{"compound": "ordered Mg0.2Hg0.8S0.8Se0.2", "space_group": "R3m, No. 160", "system": "biaxial ε∥ = -0.8%, (0001) plane", "method": "DFT (r2SCAN)", "remark": "without LO-TO splitting", "highest Γ-point phonon frequency [cm⁻¹]": 359}
{"compound": "Ti3Ir2NiZnAl2", "space_group": "Amm2", "method": "MACE-MPA-0 (machine-learned potential)", "bulk modulus K [GPa]": 138}